Computed values

r²SCAN run on cubic ZnSr4 (space group Pm-3m, #221) finished: isotropically averaged Drude plasma energy = 2.999 eV, ⟨ρλ⟩ (orientational average) = 19.05 10⁻¹⁶ Ω m²
rVV10 run on YHBrI (space group R3m) finished: harmonic average of the effective mass of holes over crystal directions = 0.967 m₀, G_Hill = 16.82 GPa, Hill Young's modulus EH = 42.51 GPa, elastic modulus C11 = 88.70 GPa, elastic modulus C12 = 23.19 GPa
r²SCAN run on tetragonal GaIn5As6 (space group P-4m2, #115) finished: cell volume per atom = 27.5 Å³/atom
HSE12s run on delta-tungsten mononitride (space group P-6m2, #187) finished: calculated band gap = 0.00 eV